Calculated properties

r2SCAN run on CaPd3O6 in Cmmm, temperature: 300 finished: maximum directional lattice thermal conductivity at 300 K from the Boltzmann transport equation with r2SCAN = 44.35 W/m·K, isotropic average of the lattice thermal conductivity tensor at 300 K without isotopic disorder (phonon Boltzmann equation, r2SCAN meta-GGA) = 42.43 W/m·K, r2SCAN BTE 4ph share of heat-carrying phonon scattering at T = 300 K = 4.9 %, r2SCAN BTE mean free path Λ_50 at 50% thermal conductivity accumulation at 300 K = 156.0 nm, κ_ph,a (300 K, r2SCAN BTE) = 41.97 W/m·K, κ_ph(300 K) parallel to b from the Peierls–Boltzmann equation at the r²SCAN level = 35.06 W/m·K
r²SCAN+rVV10 run on CuCdAuSiTe4 in I-4, temperature: 300 finished: maximum directional lattice thermal conductivity at 300 K from the Boltzmann transport equation with r2SCAN = 0.76 W/m·K, isotropic average of the lattice thermal conductivity tensor at 300 K without isotopic disorder (phonon Boltzmann equation, r2SCAN meta-GGA) = 0.73 W/m·K, r2SCAN BTE 4ph share of heat-carrying phonon scattering at T = 300 K = 27.8 %, r2SCAN BTE mean free path Λ_50 at 50% thermal conductivity accumulation at 300 K = 20.3 nm, κ_ph,a (300 K, r2SCAN BTE) = 0.76 W/m·K, κ_ph(300 K) parallel to b from the Peierls–Boltzmann equation at the r²SCAN level = 0.76 W/m·K
r2SCAN run on MgAs2 in I4122, temperature: 300 finished: maximum directional lattice thermal conductivity at 300 K from the Boltzmann transport equation with r2SCAN = 9.39 W/m·K, isotropic average of the lattice thermal conductivity tensor at 300 K without isotopic disorder (phonon Boltzmann equation, r2SCAN meta-GGA) = 7.41 W/m·K, r2SCAN BTE 4ph share of heat-carrying phonon scattering at T = 300 K = 8.0 %, r2SCAN BTE mean free path Λ_50 at 50% thermal conductivity accumulation at 300 K = 70.6 nm, κ_ph,a (300 K, r2SCAN BTE) = 6.31 W/m·K, κ_ph(300 K) parallel to b from the Peierls–Boltzmann equation at the r²SCAN level = 6.31 W/m·K
r²SCAN+rVV10 run on ordered CdSb0.5As0.5 in Pca2_1, temperature: 300 finished: maximum directional lattice thermal conductivity at 300 K from the Boltzmann transport equation with r2SCAN = 1.34 W/m·K, isotropic average of the lattice thermal conductivity tensor at 300 K without isotopic disorder (phonon Boltzmann equation, r2SCAN meta-GGA) = 1.13 W/m·K, r2SCAN BTE 4ph share of heat-carrying phonon scattering at T = 300 K = 15.0 %, r2SCAN BTE mean free path Λ_50 at 50% thermal conductivity accumulation at 300 K = 73.9 nm, κ_ph,a (300 K, r2SCAN BTE) = 1.34 W/m·K, κ_ph(300 K) parallel to b from the Peierls–Boltzmann equation at the r²SCAN level = 1.02 W/m·K
r²SCAN+rVV10 run on VSi2N4 in P63/mmc, temperature: 300 (remark: without scattering by spins) finished: maximum directional lattice thermal conductivity at 300 K from the Boltzmann transport equation with r2SCAN = 189.36 W/m·K, isotropic average of the lattice thermal conductivity tensor at 300 K without isotopic disorder (phonon Boltzmann equation, r2SCAN meta-GGA) = 134.75 W/m·K, κ_ph,a (300 K, r2SCAN BTE) = 189.36 W/m·K, κ_ph(300 K) parallel to b from the Peierls–Boltzmann equation at the r²SCAN level = 189.36 W/m·K, c-axis phonon thermal conductivity κ_ph at T = 300 K (Boltzmann transport equation, r²SCAN meta-GGA) = 9.60 W/m·K
r2SCAN run on TiGeO4 in Cmmm, temperature: 300, grain: 20 finished: maximum directional lattice thermal conductivity at 300 K from the Boltzmann transport equation with r2SCAN = 29.57 W/m·K, isotropic average of the lattice thermal conductivity tensor at 300 K without isotopic disorder (phonon Boltzmann equation, r2SCAN meta-GGA) = 20.01 W/m·K, r2SCAN BTE 4ph share of heat-carrying phonon scattering at T = 300 K = 6.2 %, r2SCAN BTE mean free path Λ_50 at 50% thermal conductivity accumulation at 300 K = 24.4 nm, κ_ph,a (300 K, r2SCAN BTE) = 16.27 W/m·K, κ_ph(300 K) parallel to b from the Peierls–Boltzmann equation at the r²SCAN level = 13.24 W/m·K
r²SCAN+rVV10 run on LiZr2Rh2CuSn2 in R3m, temperature: 300 finished: maximum directional lattice thermal conductivity at 300 K from the Boltzmann transport equation with r2SCAN = 1.91 W/m·K, isotropic average of the lattice thermal conductivity tensor at 300 K without isotopic disorder (phonon Boltzmann equation, r2SCAN meta-GGA) = 1.85 W/m·K, r2SCAN BTE 4ph share of heat-carrying phonon scattering at T = 300 K = 22.6 %, r2SCAN BTE mean free path Λ_50 at 50% thermal conductivity accumulation at 300 K = 10.2 nm, κ_ph,a (300 K, r2SCAN BTE) = 1.80 W/m·K, κ_ph(300 K) parallel to b from the Peierls–Boltzmann equation at the r²SCAN level = 1.80 W/m·K
r²SCAN+rVV10 run on MoAs2Te2 in P3m1, temperature: 300 finished: maximum directional lattice thermal conductivity at 300 K from the Boltzmann transport equation with r2SCAN = 23.32 W/m·K, isotropic average of the lattice thermal conductivity tensor at 300 K without isotopic disorder (phonon Boltzmann equation, r2SCAN meta-GGA) = 16.09 W/m·K, r2SCAN BTE 4ph share of heat-carrying phonon scattering at T = 300 K = 10.0 %, r2SCAN BTE mean free path Λ_50 at 50% thermal conductivity accumulation at 300 K = 62.9 nm, κ_ph,a (300 K, r2SCAN BTE) = 23.32 W/m·K, κ_ph(300 K) parallel to b from the Peierls–Boltzmann equation at the r²SCAN level = 23.32 W/m·K